Relaxed structures from a DFT study of these cases:
- O on C's site with added H near the interface of nitrided SiO2 on the polar faces of 4H-SiC
- O on C's site near the interface of nitrided SiO2 on the polar faces of 4H-SiC

They can include metastable forms and reference structures, such as a clean host or a free molecule. Learned potentials proposed many of the starting structures, and made any amorphous part.

A periodic cell (C82H4N13O63Si122, charge -1), relaxed in HSE06:
284
Lattice="11.0972 0 0 -0.4268 11.089 0 -0.4669 -0.38 26.8402" pbc="T T T"
C 7.999 0.706 0.551
C 2.04 2.069 0.727
C 3.297 7.299 0.71
C 0.212 7.955 0.702
C 10.139 2.946 0.814
C 6.346 6.524 0.767
N 5.02 1.384 0.938
C 1.225 5.068 0.876
N 8.388 8.793 0.904
N 5.419 9.571 0.884
N 10.556 10.976 0.913
N 7.109 3.617 0.987
N 4.208 4.293 0.988
N 9.261 5.832 1.024
N 2.463 10.256 0.958
Si 9.741 1.139 1.322
Si 5.038 7.861 1.304
Si 10.057 9.296 1.319
Si 7.117 10.013 1.271
Si 1.59 0.33 1.375
Si 6.695 1.91 1.364
Si 3.774 2.596 1.377
Si 0.776 3.341 1.438
Si 2.958 5.523 1.441
Si 8.06 7.084 1.419
Si 2.003 8.558 1.351
Si 4.154 10.765 1.379
Si 8.788 4.144 1.451
Si 5.856 4.784 1.455
Si -0.148 6.257 1.486
C 9.698 1.139 3.219
C 6.728 1.863 3.248
C 5.01 7.779 3.209
C 2.007 8.504 3.238
C 10.141 9.245 3.221
C 7.147 10.036 3.191
C 1.593 0.385 3.256
C 3.729 2.598 3.264
C 0.76 3.342 3.298
C 8.847 4.095 3.311
C 5.872 4.834 3.312
C 2.898 5.57 3.302
C -0.105 6.294 3.329
C 7.995 7.063 3.288
C 4.16 10.74 3.257
Si 6.297 0.147 3.883
Si 3.304 0.876 3.896
Si 0.314 1.613 3.889
Si 8.425 2.359 3.899
Si 5.444 3.095 3.905
Si 2.47 3.834 3.918
Si 10.564 4.569 3.934
Si 7.573 5.336 3.934
Si 4.599 6.068 3.914
Si 1.606 6.792 3.917
Si 9.706 7.545 3.918
Si 6.717 8.305 3.869
Si 3.726 9.012 3.871
Si 0.737 9.745 3.882
Si 8.856 10.493 3.857
C 6.304 0.144 5.772
C 3.311 0.879 5.78
C 0.317 1.616 5.77
C 8.434 2.357 5.784
C 5.453 3.098 5.786
C 2.466 3.837 5.791
C 10.569 4.578 5.806
C 7.577 5.332 5.807
C 4.6 6.067 5.792
C 1.607 6.794 5.797
C 9.711 7.543 5.798
C 6.72 8.288 5.767
C 3.734 9.008 5.767
C 0.747 9.742 5.77
C 8.86 10.484 5.756
Si 1.597 0.381 6.388
Si 9.712 1.114 6.397
Si 6.73 1.865 6.414
Si 3.748 2.605 6.409
Si 0.755 3.342 6.408
Si 8.854 4.091 6.412
Si 5.871 4.828 6.423
Si 2.894 5.563 6.411
Si -0.105 6.311 6.421
Si 8.003 7.057 6.425
Si 5.02 7.789 6.411
Si 2.029 8.517 6.417
Si 10.142 9.263 6.421
Si 7.154 10.002 6.407
Si 4.171 10.737 6.397
C 1.6 0.38 8.251
C 9.715 1.106 8.268
C 6.733 1.869 8.293
C 3.756 2.611 8.278
C 0.757 3.344 8.279
C 8.851 4.098 8.276
C 5.869 4.826 8.303
C 2.897 5.558 8.278
C -0.104 6.318 8.295
C 8.013 7.052 8.31
C 5.027 7.78 8.289
C 2.037 8.517 8.302
C 10.151 9.262 8.31
C 7.158 9.995 8.291
C 4.179 10.738 8.274
Si -0.089 -0.103 8.944
Si 8.009 0.631 8.928
Si 5.023 1.375 8.923
Si 2.054 2.087 8.88
Si 10.116 2.842 8.863
Si 7.155 3.598 8.932
Si 4.164 4.333 8.947
Si 1.186 5.095 8.899
Si 9.298 5.812 8.943
Si 6.306 6.549 8.938
Si 3.326 7.27 8.921
Si 5.449 9.5 8.932
Si 2.465 10.265 8.894
Si 0.327 8.029 8.968
Si 8.445 8.778 8.954
C 2.064 2.072 10.728
C 10.1 2.836 10.699
C -0.081 -0.096 10.842
C 8.003 0.632 10.81
C 5.019 1.381 10.808
C 7.158 3.604 10.817
C 1.185 5.095 10.758
C 9.31 5.808 10.839
C 6.318 6.543 10.823
C 3.33 7.251 10.8
C 8.459 8.784 10.842
C 5.444 9.486 10.824
C 2.471 10.277 10.75
C 4.161 4.338 10.852
C 0.352 8.027 10.896
Si 0.745 3.316 11.164
Si 2.102 8.553 11.322
Si 9.72 1.145 11.433
Si 6.722 1.877 11.428
Si 3.717 2.603 11.447
Si 8.886 4.063 11.434
Si 8.029 7.053 11.445
Si 4.169 10.742 11.426
Si 1.63 0.387 11.495
Si 5.882 4.826 11.469
Si 2.85 5.549 11.498
Si -0.079 6.269 11.524
Si 5.026 7.744 11.459
Si 10.171 9.287 11.536
Si 7.151 10.003 11.459
C 0.714 3.263 12.882
O 2.42 8.739 12.897
C 9.697 1.172 13.296
C 6.681 1.89 13.292
C 3.702 2.607 13.347
C 8.882 4.027 13.344
C 8.024 7.053 13.308
C 7.118 10.017 13.335
C 4.176 10.735 13.323
C 1.652 0.428 13.415
C 5.903 4.834 13.377
C 2.814 5.486 13.448
C 5.006 7.709 13.37
C 10.122 9.298 13.421
C -0.166 6.166 13.463
Si 3.748 8.999 13.804
Si 6.268 0.172 13.924
Si 8.398 2.338 13.9
Si 2.196 3.676 13.87
Si -0.403 4.303 13.878
Si 7.661 5.324 13.91
Si 6.723 8.269 13.948
Si 3.341 0.879 13.958
Si 0.338 1.728 13.978
Si 5.417 3.13 13.969
Si 4.551 5.967 14.044
Si 9.711 7.572 13.984
Si 8.828 10.564 13.998
Si 1.453 6.448 14.317
H 1.506 7.889 14.266
Si 0.208 10.359 14.566
C 0.734 3.276 15.191
H 6.707 8.254 15.429
O 3.333 8.761 15.354
O 8.362 2.179 15.543
O 7.906 5.409 15.534
O 3.6 0.964 15.595
O 8.4 10.688 15.609
N 6.246 0.431 15.668
N 5.335 3.113 15.734
O 4.566 5.698 15.69
N 9.524 7.678 15.71
N 0.707 9.315 15.94
N 1.576 6.495 16.061
Si 7.858 0.765 16.183
Si 2.05 8.225 16.201
Si 5.006 1.474 16.257
H 0.733 3.27 16.28
Si 8.939 6.244 16.45
Si 4.975 4.495 16.721
O 10.24 5.311 16.828
Si 10.462 8.646 16.794
Si 0.509 6.076 17.322
O 6.063 5.15 17.749
O 8.155 6.743 17.746
O 2.608 8.312 17.725
O 7.849 0.906 17.765
O 3.867 3.921 17.812
O -0.033 7.537 17.829
O 4.861 1.517 17.878
O 9.722 9.578 17.892
Si 6.823 6.334 18.534
Si 3.936 2.569 18.714
O 1.059 5.497 18.749
O 5.917 7.665 18.702
O 0.207 0.617 18.826
O 2.464 1.934 18.896
Si 7.572 0.382 19.248
Si 2.432 8.789 19.239
O 1.98 10.344 19.233
Si 9.955 10.43 19.23
O 5.982 10.337 19.295
Si 1.682 0.675 19.491
Si 5.481 8.843 19.718
O 8.944 -0.255 19.768
O 3.891 8.787 19.932
O 7.391 5.826 19.957
O 7.35 1.71 20.139
Si 0.628 6.358 20.079
O 1.423 7.793 20.051
O 4.531 2.765 20.203
O 10.087 6.232 20.191
O -0.435 9.797 20.589
O 8.865 3.876 20.844
Si 8.751 5.507 20.769
O 1.454 0.803 21.108
O 6.148 8.484 21.141
Si 7.85 2.701 21.321
O 1.143 5.676 21.456
Si 5.058 2.616 21.716
Si 0.191 10.683 21.814
O 6.476 3.391 21.857
O 5.389 1.092 22.177
O 7.619 10.394 22.16
O 8.532 6.07 22.258
O 8.565 1.838 22.495
Si 6.589 9.209 22.493
O 10.518 0.135 22.737
O 3.932 3.147 22.734
O 1.216 9.928 22.823
Si 8.953 0.344 22.985
Si 1.258 5.795 23.046
O 5.327 9.837 23.273
O 7.304 8.137 23.42
Si 7.702 6.592 23.511
O 2.321 6.925 23.48
Si 5.269 0.253 23.552
O 1.795 4.385 23.594
O 6.375 5.688 23.7
O -0.127 6.149 23.781
O 3.711 0.214 23.893
Si 3.159 3.672 24.039
Si 2.012 10.367 24.168
O 8.616 0.025 24.555
O 4.572 7.322 24.693
O 6.138 0.883 24.789
O 4.175 4.684 24.784
Si 5.269 5.864 24.847
O 8.607 6.554 24.832
Si 2.979 7.536 24.808
O 2.544 9.065 24.937
O 1.495 0.145 25.142
O 2.648 2.533 25.067
Si 10.093 6.066 25.132
O -0.045 2.188 25.229
O 8.28 2.368 25.363
Si 7.605 0.87 25.514
O 9.958 4.482 25.487
Si 1.426 1.665 25.695
Si 9.736 2.921 25.842
O 2.539 6.727 26.148
O 6.092 5.875 26.227
O -0.31 7.154 26.151
H 0.796 4.698 26.627

A periodic cell (C82H4N13O63Si122, charge -1), relaxed in HSE06:
284
Lattice="11.0972 0 0 -0.4268 11.089 0 -0.4669 -0.38 26.8402" pbc="T T T"
C 8.011 0.733 0.554
C 2.049 2.099 0.736
C 3.305 7.326 0.723
C 0.217 7.986 0.718
C 10.148 2.976 0.824
C 6.354 6.552 0.777
N 5.029 1.412 0.947
C 1.233 5.098 0.886
N 8.398 8.821 0.915
N 5.429 9.599 0.894
N 10.566 11.005 0.924
N 7.119 3.645 0.996
N 4.217 4.321 0.998
N 9.271 5.862 1.034
N 2.473 10.285 0.969
Si 9.751 1.168 1.33
Si 5.048 7.889 1.316
Si 10.066 9.326 1.334
Si 7.127 10.041 1.28
Si 1.6 0.359 1.386
Si 6.707 1.938 1.37
Si 3.784 2.625 1.388
Si 0.784 3.371 1.448
Si 8.068 7.113 1.43
Si 2.012 8.587 1.362
Si 4.163 10.793 1.39
Si 8.797 4.173 1.462
Si 5.865 4.813 1.466
Si 2.966 5.551 1.453
Si -0.139 6.287 1.5
C 9.709 1.168 3.228
C 5.02 7.807 3.22
C 2.017 8.532 3.25
C 10.151 9.274 3.234
C 7.158 10.063 3.201
C 1.604 0.414 3.267
C 6.74 1.891 3.255
C 3.74 2.626 3.274
C 0.771 3.371 3.308
C 8.858 4.125 3.321
C 5.883 4.862 3.323
C 2.908 5.598 3.313
C -0.094 6.323 3.342
C 8.005 7.091 3.298
C 4.17 10.767 3.268
Si 6.307 0.175 3.893
Si 3.315 0.904 3.907
Si 0.326 1.641 3.901
Si 8.436 2.388 3.907
Si 5.455 3.123 3.914
Si 2.48 3.863 3.929
Si 10.575 4.597 3.946
Si 7.584 5.364 3.944
Si 4.61 6.096 3.925
Si 1.617 6.82 3.93
Si 9.716 7.573 3.93
Si 6.727 8.332 3.88
Si 3.737 9.04 3.883
Si 0.749 9.773 3.895
Si 8.866 10.522 3.868
C 6.315 0.171 5.782
C 3.323 0.907 5.791
C 0.331 1.644 5.782
C 8.448 2.387 5.792
C 5.465 3.126 5.793
C 2.478 3.867 5.801
C 10.581 4.607 5.817
C 7.589 5.359 5.817
C 4.611 6.094 5.803
C 1.619 6.822 5.809
C 9.722 7.569 5.809
C 6.731 8.313 5.779
C 3.745 9.035 5.779
C 0.76 9.768 5.782
C 8.873 10.511 5.765
Si 1.612 0.406 6.402
Si 9.725 1.143 6.405
Si 6.743 1.894 6.419
Si 3.76 2.635 6.416
Si 0.768 3.371 6.42
Si 8.867 4.121 6.423
Si 5.883 4.855 6.434
Si 2.906 5.592 6.426
Si -0.093 6.339 6.436
Si 8.015 7.082 6.439
Si 5.03 7.814 6.424
Si 2.042 8.543 6.431
Si 10.155 9.289 6.432
Si 7.166 10.029 6.413
Si 4.18 10.763 6.409
C 1.617 0.4 8.267
C 9.728 1.134 8.274
C 6.748 1.9 8.294
C 3.768 2.641 8.283
C 0.771 3.375 8.291
C 8.867 4.13 8.287
C 5.882 4.853 8.315
C 2.911 5.59 8.294
C -0.087 6.346 8.31
C 8.028 7.075 8.325
C 5.037 7.804 8.304
C 2.05 8.54 8.318
C 10.165 9.286 8.32
C 7.171 10.021 8.293
C 4.187 10.762 8.289
Si -0.078 -0.077 8.949
Si 8.02 0.658 8.928
Si 5.038 1.407 8.919
Si 2.068 2.114 8.884
Si 10.129 2.871 8.87
Si 7.172 3.628 8.94
Si 1.203 5.128 8.918
Si 6.319 6.576 8.95
Si 5.465 9.524 8.936
Si 2.475 10.276 8.921
Si 4.176 4.363 8.96
Si 9.32 5.841 8.966
Si 3.335 7.299 8.95
Si 0.343 8.055 8.987
Si 8.457 8.804 8.959
C 2.078 2.097 10.729
C 10.114 2.867 10.704
C -0.073 -0.072 10.841
C 8.012 0.658 10.804
C 5.036 1.415 10.793
C 7.181 3.636 10.825
C 1.208 5.13 10.778
C 6.332 6.569 10.835
C 3.337 7.282 10.841
C 8.468 8.809 10.841
C 5.46 9.509 10.823
C 2.482 10.276 10.792
C 4.173 4.368 10.865
C 9.345 5.842 10.87
C 0.364 8.056 10.914
Si 0.76 3.349 11.163
Si 9.725 1.172 11.422
Si 6.738 1.908 11.423
Si 3.733 2.627 11.44
Si 2.096 8.56 11.406
Si 4.19 10.778 11.4
Si 1.639 0.41 11.489
Si 8.911 4.097 11.451
Si 5.896 4.85 11.474
Si 2.866 5.575 11.546
Si 8.048 7.08 11.455
Si 5.042 7.77 11.473
Si 10.172 9.311 11.537
Si 7.164 10.028 11.457
Si -0.033 6.309 11.579
C 0.725 3.299 12.878
O 2.333 8.627 13.041
C 9.691 1.197 13.275
C 6.698 1.921 13.286
C 3.721 2.616 13.331
C 8.043 7.077 13.312
C 7.125 10.042 13.331
C 4.187 10.77 13.263
C 1.66 0.448 13.387
C 8.918 4.077 13.365
C 5.921 4.854 13.376
C 5.009 7.737 13.392
C 10.11 9.317 13.412
C 2.849 5.484 13.51
C -0.036 6.261 13.557
Si 3.76 9.058 13.778
Si 6.275 0.196 13.902
Si 3.349 0.894 13.931
Si 0.327 1.726 13.938
Si 8.418 2.376 13.898
Si 2.215 3.66 13.856
Si -0.354 4.347 13.912
Si 7.665 5.352 13.911
Si 5.43 3.15 13.964
Si 9.738 7.585 13.993
Si 6.74 8.298 13.956
Si 8.833 10.592 13.992
Si 4.58 5.977 14.061
Si 0.191 10.393 14.507
Si 1.613 6.455 14.607
C 0.702 3.16 15.171
H 6.73 8.291 15.436
O 3.422 9.149 15.352
O 8.374 2.197 15.539
O 7.81 5.455 15.54
N 6.255 0.447 15.645
O 3.605 0.993 15.566
O 8.419 10.706 15.609
N 5.342 3.127 15.73
O 4.598 5.72 15.715
N 9.514 7.66 15.713
N 0.702 9.372 15.862
Si 2.129 8.382 15.962
N 1.541 5.561 16.146
Si 7.865 0.78 16.167
Si 5.011 1.48 16.235
H 1.925 4.629 16.164
H 0.675 3.087 16.259
Si 8.837 6.274 16.476
Si 4.979 4.493 16.734
Si -0.546 8.571 16.734
O 10.008 5.246 16.974
Si 0.407 5.792 17.362
O 2.613 8.2 17.524
O 0.188 7.384 17.56
O 7.852 0.91 17.75
O 8.036 6.856 17.728
O 3.841 3.893 17.794
O 6.04 5.129 17.801
O 4.858 1.505 17.855
O 9.876 9.395 17.945
Si 6.758 6.362 18.555
Si 3.894 2.525 18.681
O 5.805 7.651 18.724
O 2.424 1.858 18.801
O 0.898 5.313 18.841
O 0.096 0.588 18.867
Si 2.362 8.716 19.029
O 1.826 10.249 18.98
Si 7.551 0.323 19.203
Si 9.937 10.324 19.243
O 5.893 10.353 19.22
Si 1.633 0.598 19.392
Si 5.373 8.877 19.679
O 8.436 10.621 19.668
O 3.775 8.822 19.807
O 1.376 7.727 19.882
O 7.357 5.884 19.976
O 7.392 1.633 20.132
Si 0.569 6.32 20.082
O 4.45 2.7 20.189
O 10.028 6.285 20.195
O -0.463 9.745 20.628
O 8.829 3.872 20.762
Si 8.716 5.505 20.759
O 1.536 0.687 21.027
O 6.007 8.583 21.129
Si 7.836 2.689 21.273
O 1.104 5.731 21.485
Si 5.026 2.6 21.691
O 6.445 3.381 21.764
Si 0.2 10.667 21.804
O 7.626 10.418 22.138
O 5.38 1.093 22.188
O 8.535 5.976 22.284
O 8.548 1.873 22.485
Si 6.575 9.244 22.465
O 10.525 0.205 22.68
O 3.929 3.165 22.726
O 1.192 9.934 22.861
Si 8.956 0.378 22.96
Si 1.249 5.829 23.072
O 7.322 8.122 23.303
O 5.371 9.865 23.338
Si 7.703 6.585 23.496
O 2.323 6.952 23.496
Si 5.275 0.275 23.579
O 1.795 4.412 23.59
O 6.37 5.698 23.71
O -0.128 6.186 23.81
O 3.713 0.22 23.907
Si 3.16 3.695 24.033
Si 2.006 10.384 24.191
O 8.62 0.059 24.532
O 4.576 7.345 24.703
O 6.141 0.93 24.804
O 4.172 4.706 24.782
O 8.598 6.604 24.827
Si 2.984 7.56 24.825
Si 5.267 5.884 24.858
O 2.542 9.085 24.962
O 2.653 2.555 25.062
O 1.494 0.173 25.158
O -0.034 2.231 25.238
Si 10.078 6.104 25.151
O 8.293 2.394 25.368
Si 7.617 0.898 25.512
O 9.944 4.519 25.5
Si 1.432 1.697 25.705
Si 9.742 2.955 25.852
O 6.091 5.894 26.236
O 2.547 6.746 26.162
O -0.319 7.189 26.168
H 0.802 4.73 26.636
